Calculated properties

We ran LAK on r2SCAN geometries on a Ga atom (bonded to 4 O at 1.82 to 1.89 Å) in amorphous Ga-Zn oxide (Ga:Zn = 5:1) (defect-free, quenched sample 3) (remark: such values missed their lab check; a learned potential made the glass) and found that its C_Q (e²qQ/h) of ⁷¹Ga is -16.6 MHz.

When a Ga atom (bonded to 4 O; 3.56 Å from the defect) at an O vacancy holding one H (charge -1; as H on metal; the missing O was bonded to 2 Ga and 1 Zn; nearest metals Ga at 1.5 Å, Ga at 1.7 Å, Zn at 2.3 Å, Ga at 3.2 Å and Ga at 3.3 Å) in amorphous In-Ga-Zn oxide (In:Ga:Zn = 1:3:2) is calculated with r2SCAN meta-GGA (remark: such values missed their lab check; a learned potential made the glass; metals trap two of the electrons, and in HSE06 such forms are almost never as stable as charge +1), the C_Q (e²qQ/h) of ⁷¹Ga is -8.0 MHz and the asymmetry parameter η of the electric field gradient tensor is 0.66.

When a Ga atom (neighbours O at 1.88, 1.91, 1.98 and 1.99 Å; H at 1.69 Å; nearest metal Ga at 2.89 Å; 1.69 Å from the defect) at an O vacancy with one H 4.3 Å away (charge -1; as H on metal; the missing O was bonded to 1 In and 2 Ga; the metals nearest to the vacant site are Ga at 1.6 Å, Ga at 1.7 Å, In at 1.8 Å, Ga at 2.7 Å and Ga at 4.2 Å) in amorphous ternary oxide containing indium and gallium in a mole ratio of 1 to 1 is calculated with HSE06 on r2SCAN geometries (remark: such values missed their lab check; a learned potential made the glass; metals trap two of the electrons, and in HSE06 such forms are almost never as stable as charge +1), the C_Q (e²qQ/h) of ⁷¹Ga is 20.2 MHz and the asymmetry parameter η of the electric field gradient tensor is 0.82.

We ran HSE06 on r2SCAN geometries on a Ga atom (bonded to 5 O; 3.88 Å from the defect) (the higher in coupling of 2 such) at an O vacancy (charge 0; the missing O was bonded to 3 Ga; nearest metals Ga at 1.4 Å, Ga at 1.6 Å, Ga at 2.8 Å, Ga at 3.2 Å and Ga at 3.4 Å) in amorphous ternary oxide containing indium and gallium in a mole ratio of 1 to 5 (remark: such values missed their lab check; a learned potential made the glass) and found that its C_Q (e²qQ/h) of ⁷¹Ga is 15.7 MHz.

We ran r2SCAN meta-GGA on a Ga atom (bonded to 4 O; 2.47 Å from the defect) at an O vacancy (charge +2; the missing O was bonded to 1 In and 2 Ga; nearest metals In at 1.8 Å, Ga at 2.2 Å, Ga at 2.5 Å, In at 3.2 Å and Ga at 3.5 Å) in In-Ga-Zn oxide (amorphous, 1:4:1 metal atomic ratio) (remark: such values missed their lab check; a learned potential made the glass; includes a lasting rearrangement of the glass) and found that its C_Q (e²qQ/h) of ⁷¹Ga is -14.7 MHz and its asymmetry parameter η of the electric field gradient tensor is 0.86.

When a Ga atom (bonded to 4 O; 3.45 Å from the defect) at an O vacancy holding one H (charge +1; as H on metal; the missing O was bonded to 1 In and 2 Ga; nearest metals Ga at 1.9 Å, In at 2.2 Å, Ga at 2.3 Å, Ga at 3.1 Å and Ga at 3.7 Å) in amorphous ternary oxide containing indium and gallium in a mole ratio of 1 to 2 is calculated with r2SCAN meta-GGA (remark: such values missed their lab check; a learned potential made the glass), the C_Q (e²qQ/h) of ⁷¹Ga is -10.0 MHz and the asymmetry parameter η of the electric field gradient tensor is 0.63.

When a Ga atom (bonded to 6 O at 1.93 to 2.17 Å) in amorphous ternary oxide containing gallium and zinc in a mole ratio of 2 to 1 (defect-free, quenched sample 6) is calculated with r2SCAN with semicore states (remark: such values missed their lab check; a learned potential made the glass), the C_Q (e²qQ/h) of ⁷¹Ga is 22.6 MHz.

We ran r2SCAN meta-GGA on a Ga atom (neighbours O at 1.83, 1.84 and 1.85 Å; H at 1.52 Å; nearest metal Ga at 2.97 Å; 1.52 Å from the defect) at an O vacancy with one H 3.1 Å away (charge -1; as H on metal; the missing O was bonded to 1 In, 2 Ga and 1 Zn; the metals nearest to the vacant site are Zn at 1.6 Å, In at 2.0 Å, Ga at 2.3 Å, In at 3.2 Å and Ga at 3.4 Å) in reduced-density amorphous InGaZnO$_{4}$ (ρ = 5.24 g cm⁻³) (remark: such values missed their lab check; a learned potential made the glass; it may ionize in a larger cell; metals trap two of the electrons, and in HSE06 such forms are almost never as stable as charge +1) and found that its C_Q (e²qQ/h) of ⁷¹Ga is -21.6 MHz and its asymmetry parameter η of the electric field gradient tensor is 0.56.

We ran LAK on r2SCAN geometries on a Ga atom (bonded to 4 O at 1.81 to 1.88 Å) in In-Ga-Zn oxide (amorphous, 2:1:3 metal atomic ratio) (defect-free, quenched sample 4) (remark: such values missed their lab check; a learned potential made the glass) and found that its C_Q (e²qQ/h) of ⁷¹Ga is 16.8 MHz.

When a Ga atom (bonded to 4 O at 1.84 to 1.89 Å) (the higher in coupling of 2 such) in amorphous Ga-Zn oxide (Ga:Zn = 1:1) (defect-free, quenched sample 4) is calculated with r2SCAN with semicore states (remark: such values missed their lab check; a learned potential made the glass; the sign means little, as η is near 1), the C_Q (e²qQ/h) of ⁷¹Ga is 17.7 MHz.

When a Ga atom (bonded to 4 O; 3.02 Å from the defect) at an O vacancy holding one H (charge +1; as H on metal; the missing O was bonded to 1 Ga and 3 Zn; nearest metals Zn at 1.8 Å, Zn at 1.9 Å, Zn at 2.8 Å, Ga at 3.0 Å and Zn at 3.2 Å) in amorphous ternary oxide containing gallium and zinc in a mole ratio of 1 to 2 is calculated with HSE06 on r2SCAN geometries (remark: such values missed their lab check; a learned potential made the glass; includes a lasting rearrangement of the glass), the C_Q (e²qQ/h) of ⁷¹Ga is 17.5 MHz.

We ran LAK on r2SCAN geometries on a Ga atom (bonded to 4 O; 3.77 Å from the defect) at an O vacancy (charge +2; the missing O was bonded to 1 In, 1 Ga and 1 Zn; nearest metals Ga at 2.1 Å, Zn at 2.1 Å, In at 2.2 Å, Ga at 3.1 Å and Ga at 3.3 Å) in In-Ga-Zn oxide (amorphous, 3:2:1 metal atomic ratio) (remark: such values missed their lab check; a learned potential made the glass) and found that its C_Q (e²qQ/h) of ⁷¹Ga is -18.0 MHz.

When a Ga atom (bonded to 5 O; 3.51 Å from the defect) at interstitial H (charge -1; as H on metal; nearest metals In at 1.8 Å, In at 1.9 Å, Zn at 2.7 Å, Zn at 3.0 Å and In at 3.2 Å) in amorphous In-Ga-Zn oxide (In:Ga:Zn = 2:1:1) is calculated with HSE06 on r2SCAN geometries (remark: such values missed their lab check; a learned potential made the glass; usually not the lowest form at this charge), the C_Q (e²qQ/h) of ⁷¹Ga is -11.4 MHz.

When a Ga atom (with a share of the trapped electrons; neighbours O at 1.94, 1.96, 2.02 and 2.02 Å; nearest metal Ga at 2.42 Å; 3.49 Å from the defect) at an O vacancy holding one H (charge -1; as H on metal; the missing O was bonded to 3 Ga; nearest metals Ga at 1.9 Å, Ga at 2.0 Å, Ga at 2.2 Å, Ga at 3.0 Å and Ga at 3.2 Å) in amorphous Ga2O3 is calculated with HSE06 on r2SCAN geometries (remark: such values missed their lab check; a learned potential made the glass; metals trap two of the electrons), the C_Q (e²qQ/h) of ⁷¹Ga is -16.7 MHz and the asymmetry parameter η of the electric field gradient tensor is 0.40.

We ran r2SCAN meta-GGA on a Ga atom (neighbours O at 1.83, 1.90, 1.91 and 1.94 Å; H at 1.74 Å; nearest metal In at 3.08 Å; 1.74 Å from the defect) at an O vacancy holding one H (charge +1; as H on metal; the missing O was bonded to 2 In and 2 Ga; nearest metals In at 2.1 Å, Ga at 2.2 Å, Ga at 2.4 Å, In at 2.5 Å and Zn at 2.9 Å) in In-Ga-Zn oxide (amorphous, 2:3:1 metal atomic ratio) (remark: such values missed their lab check; a learned potential made the glass) and found that its C_Q (e²qQ/h) of ⁷¹Ga is 22.8 MHz and its asymmetry parameter η of the electric field gradient tensor is 0.23.

When a Ga atom (bonded to 4 O; 3.53 Å from the defect) at interstitial H (charge +1; as a hydroxyl; nearest metals Ga at 2.4 Å, Zn at 2.6 Å, Ga at 2.7 Å, Ga at 3.3 Å and In at 3.4 Å) in In-Ga-Zn oxide (amorphous, 1:2:1 metal atomic ratio) is calculated with LAK on r2SCAN geometries (remark: such values missed their lab check; a learned potential made the glass), the C_Q (e²qQ/h) of ⁷¹Ga is 12.7 MHz.